DFT results

DFT (PBEsol) run on zinc oxide, Ti_Zn center, charge state +2 finished: radial distance R of the 4 nearest O atoms from Ti = 1.85 Å, force constant k of the Ti–O stretch (4 nearest O atoms) = 15.2 eV/Å²
r²SCAN with semicore states run on non-crystalline In-Ga oxide of metal composition In:Ga = 1:1, O atom (bonded to 1 In and 2 Ga at 1.82 to 2.26 Å), defect-free quenched configuration #3 (remark: such values missed their lab check; a learned potential made the glass) finished: nuclear quadrupole coupling constant C_Q of ¹⁷O = 6.43 MHz
r²SCAN ΔSCF on r²SCAN+rVV10 geometries run on bare monoclinic-phase HfO2 (001) substrate, surface Hf atom (bonded to 6 O; 0.9 Å below the adsorbate-free surface's top heavy atom) beside reacted HCl (split into Cl (on Hf) and H (on O)), adsorbed at a surface density of 0.95 × 10¹⁴ per cm² (remark: its lab check passed, but had no case like this; the surface is metastable, as it has a lower form; other products may be lower; less sure for a transition metal in a compound) finished: binding energy offset of the hafnium 4f7/2 photoemission peak from the substrate's own peak = 0.04 eV, initial-state contribution to the Hf 4f7/2 core-level shift relative to the substrate peak = -0.15 eV, Hf 4f7/2 core-level shift from the substrate line (final-state part only) = 0.19 eV
HISS run on near-interface hydrogen interstitial in Al2O3/4H-SiC(0001), 4.9 Å into the amorphous Al2O3 from interface 1, the Si face, (0001), of 4H-SiC against Al2O3, bonded to 1 O at charge +1, bonded to 2 Al at charge -1 (remark: one site in one model; one charge is only metastable; the same calculation in HSE06 missed its lab check) finished: E(+1/0) − E_V in terms of the 4H-SiC valence band edge = 4.02 eV
r²SCAN+rVV10 run on lone Bi atom on free-standing graphene with a V3 trivacancy (remark: not checked against measurements; leaving the opening costs more) finished: penetration barrier through the sheet from the landing site = 2.62 eV
r²SCAN+rVV10 run on (Y, Mo):ZrO2, antipolar orthorhombic Pbca, Y/(all cations) = 12.5%, Mo/(all cations) = 6.25%, unstressed, disorder represented by a single Zr26Y4Mo2O64 quasirandom cell finished: effective coordination number of yttrium = 6.8, average bond length of Y = 2.270 Å, effective coordination number of zirconium = 6.7, average bond length of Zr = 2.147 Å, effective coordination number of molybdenum = 5.7, average bond length of Mo = 1.939 Å
r2SCAN meta-GGA run on amorphous In-Ga oxide (In:Ga = 1:5), Ga atom (bonded to 6 O; 3.60 Å from the defect) at interstitial H (charge -1; as H on metal; nearest metals Ga at 1.7 Å, In at 2.0 Å, Ga at 3.1 Å, Ga at 3.2 Å and Ga at 3.2 Å) (remark: such values missed their lab check; a learned potential made the glass; usually not the lowest form at this charge; includes a lasting rearrangement of the glass) finished: ⁷¹Ga quadrupolar coupling constant C_Q = 11.3 MHz, electric field gradient asymmetry parameter = 0.35
PBE0-D3(BJ) run on gaseous ClF3 finished: shortest Cl-F bond length (center to ligand) = 1.595 Å, longest center-to-ligand Cl-F distance = 1.694 Å, intrinsic atomic orbital (IAO) charge of the central Cl atom = 1.31 e, QTAIM charge on the central Cl = 1.36 e
binary-encounter-Bethe (BEB) theory on Hartree-Fock orbitals with an ωB97M-V threshold run on gaseous SbOCl2, name: dichlorooxoantimony (remark: not checked against measurements) finished: electron-impact ionization rate constant (Maxwellian EEDF, T_e = 2 eV) = 1.7e-16 m³/s, electron-impact ionization rate constant (Maxwellian EEDF, T_e = 3 eV) = 1.7e-15 m³/s, electron-impact ionization rate constant (Maxwellian EEDF, T_e = 5 eV) = 1.3e-14 m³/s, electron-impact ionization rate constant (Maxwellian EEDF, T_e = 10 eV) = 7.2e-14 m³/s
optB88-vdW//r²SCAN+rVV10 run on clean tungsten (110) surface, reaction HfCp(OMe)3 → C8H13HfO3* + H* (by C-H scission; HfCp(OMe)3 = (cyclopentadienyl)trimethoxohafnium) at a full inhibitor layer of aniline (bound by aniline → C6H6N* + ½ H2; 2.0 per nm²), less one molecule per cell,, A = 1.48 nm² per cell (remark: not checked against measurements) finished: apparent activation energy relative to the separated reactants = -1.91 eV, barrier height measured from the adsorbed state = 0.79 eV, change in transition-state energy on inhibition, inhibited minus uninhibited, most favourable site on each surface = 0.53 eV, ΔE, separated reactants → adsorbed products = -2.97 eV
r²SCAN+rVV10//rev-vdW-DF2 run on the reaction SiCl* → Cl* + Si* on Si-terminated NbSi2(10-12) (remark: the same calculation in rev-vdW-DF2 missed its lab check) finished: transition-state energy relative to the adsorbed reactant = 0.89 eV
harmonic transition-state theory on r²SCAN+rVV10//rev-vdW-DF2 run on reaction Al(EtCp)I* → AlI* + (EtCp)* on Al/Ir-terminated IrAl(110) (remark: the same calculation in rev-vdW-DF2 missed its lab check on barriers) finished: lg(k_fwd/s⁻¹) at 200 °C = 9.2, lg(k_fwd/s⁻¹) at 300 °C = 10.0, lg(k_fwd/s⁻¹) at 400 °C = 10.5, log10 of the reverse reaction rate per site in s⁻¹ at unit coverages and 300 °C = 11.0
r²SCAN-D4/SMD//B3LYP-D4 run on the aqueous reaction Si(OH)3(CH3) + H2O2 → Si(OH)3(OCH3) + H2O, undissociated molecules at 1 mol/L in pure water, no explicit solvent (remark: checked against only a few measurements) finished: Gibbs free energy change for the reaction at 25 °C = -323.1 kJ/mol
r²SCAN+rVV10 run on amorphous SiN:H containing 20 at.% hydrogen (modeled as Si44N62H26), one CO molecule, passing through the bottleneck of one cell (ring of 9 Si and 9 N), centred 1.87 Å from the nearest atom of the undeformed glass, tightest contact C to H at 1.84 Å (remark: the glass is a bond-switching model; for the intact gas, which may also react with the glass) finished: hopping distance for the barrier crossing = 2.2 Å, net displacement of the most displaced host atom in the barrier-crossing event = 1.5 Å, E_m of that single hop from its higher-energy site (coarser settings) = 0.07 eV, barrier height of that single hop above the lower of its two minima, at coarser numerical settings = 0.45 eV
r²SCAN + Boltzmann transport with a constant mean free path run on Ru2Si (Pnma), r2SCAN structure, axes b < a < c (remark: this method missed its lab check; a component's sign depends on the scattering that is assumed) finished: ordinary Hall effect (OHE) coefficient in a weak a-axis magnetic field at 295 K (negative for electrons) = 1.80 ×10⁻¹⁰ m³/C, ordinary Hall coefficient for B ∥ b and ω_cτ ≪ 1 at 295 K (R_H < 0 for electrons) = 1.50 ×10⁻¹⁰ m³/C, R_H (ordinary, B → 0, B ∥ c, T = 295 K, negative if electron-like) = -0.415 ×10⁻¹⁰ m³/C, orientationally averaged weak-field ordinary Hall coefficient at 295 K = 0.964 ×10⁻¹⁰ m³/C
r2SCAN meta-GGA run on ruthenium aluminide (Pm-3m, cubic), vacancy on the Al sublattice at the (112) antiphase domain boundary, shift vector 1/2[11-1], laterally offset from the ideal fault structure (remark: not checked against measurements; this method probably overstates the magnetism) finished: E_seg at the site nearest the fault plane, negative for binding = -1.831 eV
r2SCAN meta-GGA run on Cl-decorated O vacancy near the interface of amorphous HfO2 on amorphous In3GaZn2O8, distance from interface 1 into the amorphous In3GaZn2O8: 0.5 Å (remark: one site in one model; shallow levels aren't counted) finished: charge state stable throughout the band gap of amorphous In3GaZn2O8 = 1 e
LC-ωPBE-D3(BJ)/SMD//B3LYP-D4 with no outer waters run on the aqueous conversion of [Zn(C6H5O7)(H2O)3]⁻ (octahedral, singlet, ligand bound by 1 alcohol OH and 2 carboxyl O, protonated at coordinated alcohol O) to [Zn(C6H5O7)(H2O)4]⁻ (octahedral, singlet, ligand bound by 1 alcohol OH and 1 carboxyl O, protonated at coordinated alcohol O), balanced by liquid water; ligand, in any protonation state: citrate (remark: not checked against measurements) finished: standard Gibbs free energy change at 25 °C = 26.7 kJ/mol
RPBE run on C54-titanium disilicide, migration of the C interstitial, path: the lowest for long-range travel along one line (remark: a rival form or path lies close; not checked against measurements) finished: ΔV_m (> 0 if the migration barrier rises under compression) = 6.4 Å³, strain derivative of the migration barrier for biaxial strain in the (001) plane (tensile positive) = -237 meV/%, change in migration barrier per unit tensile strain, uniaxial stress along [100] = -69 meV/%
ωB97M-V/SMD//B3LYP-D4 with 12 explicit outer waters run on the aqueous equilibrium [TiCl4(H2O)2] + Cl⁻ ⇌ [TiCl5(H2O)]⁻ + H2O (remark: this method missed its lab check; the method's mean absolute error on like measurements is 1.8 log units) finished: binding constant expressed as log10 K at 25 °C = -4.3, ΔG° of reaction at 25 °C = 24.6 kJ/mol
r2SCAN meta-GGA run on amorphous phase of InGaZnO4 (270 K/ps quench), In atom (bonded to 5 O; 2.84 Å from the defect) at interstitial H (charge -1; as a hydroxyl; nearest metals Zn at 2.4 Å, Zn at 2.5 Å, In at 2.7 Å, In at 2.8 Å and Ga at 3.2 Å) (remark: such values missed their lab check, which had only other elements; a learned potential made the glass; metals trap two of the electrons, and in HSE06 such forms are almost never as stable as charge +1) finished: ¹¹⁵In C_Q = -154 MHz, electric field gradient asymmetry parameter = 0.51
harmonic transition-state theory on optB88-vdW//rev-vdW-DF2 run on reaction Al(C2H5)3* + TiBr4* → Al(C2H5)3Br* + TiBr3* on the Al-terminated Al3Ti(110) surface (remark: the same calculation in rev-vdW-DF2 missed its lab check on barriers; the program warned about an electronic state; the saddle is only one stage's, and another may be higher; DFT didn't follow the whole path; a reactant or product has no intact minimum) finished: log10 of the reverse reaction rate per site in s⁻¹ at unit coverages and 300 °C = 10.7
detailed balance with unit sticking on rev-vdW-DF2 run on Zn(Me-amd)(C2H5) adsorbed on Ir(111), Me-amd: N,N'-dimethylacetamidinate (remark: this method missed its lab check on binding energies) finished: lg(k_des/s⁻¹) at T = 200 °C = -10.3, lg(k_des/s⁻¹) at T = 300 °C = -4.7, lg(k_des/s⁻¹) at T = 400 °C = -0.8
RPBE//rev-vdW-DF2 run on CCHC(O)CCHC* fragmentation step giving CCHC(C)O* + CHC* on an Mo(110) slab (remark: not checked against measurements) finished: reaction energy at infinite separation of the adsorbed species = -0.57 eV
r2SCAN meta-GGA run on rhombohedral LAO, Vac_O center, charge 0, atom: O with 2 Al at 1.90 to 1.92 Å and 4 La at 2.55 to 2.80 Å, 2.7 Å from the defect (remark: the vacancy's electrons may be shared out unevenly) finished: QTAIM atomic charge of O in the ground state = -1.57 e, shift in the QTAIM atomic charge of O from its value in the defect-free crystal = -0.02 e
transition-state theory on rev-vdW-DF2//r²SCAN+rVV10 run on hydroxylated α-Al2O3(0001) with 15.3 bridging OH/nm², reaction O-AlMe2* + O3 → O-AlMe(OOOMe)* (oxidant's insertion; following O-H* + AlMe3 → O-AlMe2* + CH4; the grafted Al is bonded to one O and one OH of the surface), A = 1.37 nm² per surface cell (remark: not checked against measurements; a barrierless path may exist; a lower path may exist; a spin crossing wasn't calculated; its electronic state is in doubt; one determinant describes ozone poorly; the surface has already gained unpaired spins) finished: log10 k_ads→TS (k in s⁻¹) at 100 °C = 10.3, log10 k_ads→TS (k in s⁻¹) at 200 °C = 10.6, log10 k_ads→TS (k in s⁻¹) at 300 °C = 10.8, log10 k_ads→TS (k in s⁻¹) at 400 °C = 11.0
rev-vdW-DF2 run on palladium silicide (P-62m, hexagonal), (10-11) surface plane, outer planes as cut: Si/Pd/Pd/Pd at depths of 0.0/0.2/0.7/1.0 Å (remark: not checked against measurements) finished: surface energy per unit area (at mid-range chemical potentials) = 1.80 J/m2, surface energy per unit area (Si-poor limit) = 1.74 J/m2, surface energy per unit area (Si-rich limit) = 1.86 J/m2
harmonic transition-state theory on RPBE//rev-vdW-DF2 run on Al(N(CH3)2)2* + TiBr4* → Al(N(CH3)2)2Br* + TiBr3* on the Al-terminated γ-TiAl(110) surface (remark: may include the slab's own magnetism; the program warned about an electronic state; close to its periodic image, so may depend on the cell's size) finished: log10 of the reverse reaction rate per site in s⁻¹ at unit coverages and 300 °C = 8.6
ωB97M-V//ωB97X-D3(BJ) run on electron-attachment-induced dissociation of gaseous HI into H⁻ and a neutral iodine atom (remark: not checked against measurements) finished: thermodynamic threshold energy at 0 K = 2.16 eV
DFT (PBEsol) run on polar Pca2₁ phase of ZrO2 with 6.25 cat.% Ce, (111) thin film, in-plane biaxial strain 0%, one Zr30Ce2O64 quasirandom supercell, homogeneous ferroelectric switching with the path passing through the tetragonal polymorph (remark: not checked against measurements) finished: barrier height for polarization switching = 32.3 meV per formula unit, ΔE between final and initial polarization states, E_final − E_initial, with dopants kept on their original sites = 2.4 meV per formula unit, P_s along c (ΔP/2) = 51.5 μC cm⁻²
r²SCAN on r²SCAN+rVV10 geometries run on bare (0001) face of beta-Si3N4, surface N atom (bonded to 2 Si, and to Hf of the adsorbate; 0.3 Å below the adsorbate-free surface's top heavy atom; one of 3 alike) beside intact adsorbed HfCl4, adsorbed at a surface density of 0.67 × 10¹⁴ per cm² (remark: the surface is metastable, as it has a lower form; partly dissociated, with a bond stretched by over 18%) finished: Q_Bader of N (ground state) = -2.13 e, final-state Bader charge of N, including the core-hole charge = -1.63 e
r2SCAN meta-GGA run on titanium carbide (Fm-3m, cubic), vacancy-assisted Ru migration, substituting for Ti, as a complex with a vacant Ti site finished: Bader charge of Ru in the lowest-energy configuration = 0.54 e, local magnetic moment on Ru in the most stable configuration = 0.0 μB, relaxation volume in the lowest-energy state = -2.6 Å³, shortest Ru–C interatomic distance in the most stable configuration = 2.04 Å